With r²SCAN, we obtain for Ti4RuIr3 in Fmmm an average partial charge on titanium by Bader partitioning of 1.52 e, an average partial charge on ruthenium by Bader partitioning of -1.11 e and an average partial charge on iridium by Bader partitioning of -1.66 e. With r²SCAN+rVV10, we obtain for the 119Sn Mössbauer effect in Cl6 Fr2 Sn1 in Fm-3m a Sn Mössbauer isomer shift with respect to CaSnO3 or SnO2 of 0.67 mm/s and a quadrupole splitting ΔEQ of Sn of 0.00 mm/s. Calculations on Ag3 Br8 Mn1 in C2/m with r²SCAN+U+rVV10 yield a main component Vzz of the EFG tensor at Mn of 3.53 ×10²¹ V/m², an EFG asymmetry parameter η at the Mn site of 0.22, a Mn quadrupolar coupling constant CQ (absolute value) of 28.1 MHz and a Mn NQR frequency ν_NQR (highest line) of 8.36 MHz. With r²SCAN, we obtain for Ca1 In4 Rh2 Y1 in Amm2 a position of the reflectivity dip of 520 nm and a dip reflectivity R_dip of 46 %. Calculations on CuGa2 in I4/mcm with r²SCAN yield a bulk modulus of 99 GPa. Calculations on Na3NbOF6 in P212121 with r²SCAN shifted to the HSE06 gap yield a long-wavelength limit of the optical refractive index n∞ of 1.54, a clamped-ion dielectric permittivity ε(∞) of 2.39, an optical constant n at 589 nm of 1.56, a Δn(λ → ∞) of 0.100, a birefringence at 589 nm of 0.108 and an Abbe number of 54. With r²SCAN+U, we obtain for GaVF4 in C2/c an elastic tensor component C11 of 68.0 GPa, an elastic tensor component C12 of 14.8 GPa, an elastic tensor component C13 of 22.3 GPa, an elastic tensor component C22 of 63.1 GPa, an elastic tensor component C23 of 29.6 GPa and an elastic tensor component C33 of 66.6 GPa. With HSE, we obtain for Ir1 Sn1 Te1 in P2_1 a calculated band gap of 0.90 eV. Calculations on Ce1 Cs1 S1 Te1 in P-6m2 with r²SCAN+rVV10 yield a main component Vzz of the EFG tensor at Te of 2.23 ×10²¹ V/m², an EFG asymmetry parameter η at the Te site of 0.02, a main component Vzz of the EFG tensor at S of -0.21 ×10²¹ V/m², an EFG asymmetry parameter η at the S site of 0.04, a S quadrupolar coupling constant CQ (absolute value) of 0.351 MHz and a S NQR frequency ν_NQR (highest line) of 0.176 MHz. With r²SCAN shifted to the HSE06 gap, we obtain for Mg1 P2 Zn2 in P-3m1 a n(E ⊥ c) at 589 nm of 3.55 and a refractive index nc at 589 nm of 3.59. With r²SCAN, we obtain for Ga4 Ni1 Ru2 Y1 in R-3m a real permittivity ε′ at 633 nm of -3.1 and an imaginary part of the dielectric constant at a wavelength of 633 nm of 18. With r²SCAN, we obtain for Ca1 Ir1 Zr1 in P4/nmm a formation enthalpy of -0.63 eV/atom. With r²SCAN, we obtain for Nb1 Ru5 V4 in P4/mmm a slope of ln(magnetic moment) vs. ln(volume) of 5.74 and a K of 251 GPa. Calculations on BaYS2F in P4/mmm with r²SCAN+rVV10 yield an ab-plane hole mass of 0.47 m_e and a hole mass parallel to the c-axis of 3.2 m_e. Calculations on La2 Pt3 Si1 in Pmm2 with r²SCAN yield a real permittivity ε′ at 633 nm of -2.7 and an imaginary part of the dielectric constant at a wavelength of 633 nm of 14. With r²SCAN+rVV10, we obtain for Ca3La5Se8 in R-3m an unscreened intraband plasma energy of 3.32 eV, an unscreened plasma energy (minimum over polarisation directions) of 3.05 eV, a lowest volume plasmon energy Ep of 11.02 eV, an opaque-surface solar absorptance α_sol of 56 %, a light transmittance τv of a 10 nm layer of 76 % and an energy width ΔE of the hyperbolic window of 0.00 eV. With r²SCAN+rVV10, we obtain for Cd1 In2 Se4 in P-42m a number of 4d electrons per cadmium atom in filled states of 10, a VBM-referenced center of mass of the occupied Cd 4d partial DOS of -7.71 eV, a number of 5s electrons per indium atom in filled states of 1.0, a VBM-referenced center of mass of the occupied In 5s partial DOS of -5.68 eV, a number of 5p electrons per indium atom in filled states of 1.6 and a number of 4p electrons per selenium atom in filled states of 4.7. With r²SCAN+rVV10, we obtain for Bi1 F8 Ir1 in P2_1/m a number of 6s electrons per bismuth atom in filled states of 1.9, a VBM-referenced center of mass of the occupied Bi 6s partial DOS of -7.89 eV, a number of 6p electrons per bismuth atom in filled states of 0.9, a VBM-referenced center of mass of the occupied Bi 6p partial DOS of -4.68 eV, a number of 5d electrons per iridium atom in filled states of 6.0 and a VBM-referenced center of mass of the occupied Ir 5d partial DOS of -4.71 eV. Calculations on TiTaVO6 in P42nm with r²SCAN+U yield a ⟨μ_spin(V)⟩ including induced moments of 2 Bohr magnetons. With r²SCAN+rVV10, we obtain for La1 Sb2 Zr1 in R-3m a bulk modulus of 77 GPa. With r²SCAN, we obtain for Ba2 Ge4 Ni5 in C2/m a N(EF) of 0.60 per eV per atom. Calculations on Au1 H1 Rb1 in Cmmm with r²SCAN+rVV10 yield an average partial charge on rubidium by Bader partitioning of 0.79 e, an average partial charge on gold by Bader partitioning of -0.44 e and an average partial charge on hydrogen by Bader partitioning of -0.35 e. With r²SCAN+rVV10, we obtain for Au3SnSb in P21/m an optical reflectivity R at 450 nm of 57 %, an optical reflectivity R at 550 nm of 54 %, an optical reflectivity R at 633 nm of 56 % and an optical reflectivity R at 650 nm of 57 %. With r²SCAN, we obtain for Sr2AuAl3 in Fmmm an optical reflectivity R at 450 nm of 27 %, an optical reflectivity R at 550 nm of 52 %, an optical reflectivity R at 633 nm of 70 % and an optical reflectivity R at 650 nm of 72 %. Calculations on Br5 Mg1 Rb1 Sr1 in C2/c with r²SCAN+rVV10 yield an energy above hull (E_hull) of 76 meV per atom, an atomization energy per atom of 3.49 eV/atom and a calculated density of 3.32 g/cm^3. With r²SCAN+rVV10, we obtain for BaAu2SiSeS3 in P1 a bulk-to-shear modulus ratio of 3.09, a longitudinal sound velocity of 2.95 km s⁻¹, a transverse sound velocity of 1.40 km s⁻¹, a mean sound speed of 1.58 km s⁻¹, a Debye temperature of 161 K and a minimum lattice contribution to the thermal conductivity of 0.38 W/m·K. Calculations on C15H12Br2N2O3 in Cc with HSE yield a calculated band gap of 3.18 eV. Calculations on C18H12F4I2N2 in P-1 with HSE yield a calculated minimum direct band gap of 4.33 eV, a calculated E_gap with SO coupling of 4.24 eV and a calculated min. direct gap (incl. SOC) of 4.28 eV. Calculations on Ca1 Co1 Ru1 Si2 in I-4m2 with r²SCAN yield an average partial charge on calcium by Bader partitioning of 1.40 e, an average partial charge on cobalt by Bader partitioning of -0.42 e, an average partial charge on ruthenium by Bader partitioning of -1.34 e and an average partial charge on silicon by Bader partitioning of 0.18 e. With r²SCAN, we obtain for N5 Zr4 in C2/m an interband imaginary permittivity ε″ at 3 eV of 5.7 and an interband imaginary permittivity ε″ at 5 eV of 6.7. With r²SCAN, we obtain for C4 Ca2 Co3 Fe2 in Fmmm a mean Bader basin volume V_Bader of Ca of 11.7 Å3, a mean Bader basin volume V_Bader of Fe of 9.4 Å3, a mean Bader basin volume V_Bader of Co of 11.0 Å3 and a mean Bader basin volume V_Bader of C of 10.2 Å3. With r²SCAN+rVV10, we obtain for Nb2 Se8 Ta1 V1 in R3m (remark: metallic, and in good metals electrons carry most of the heat) a bulk-to-shear modulus ratio of 1.66, a longitudinal sound velocity of 3.52 km s⁻¹, a transverse sound velocity of 2.03 km s⁻¹, a mean sound speed of 2.26 km s⁻¹, a Debye temperature of 240 K and a minimum lattice contribution to the thermal conductivity of 0.54 W/m·K.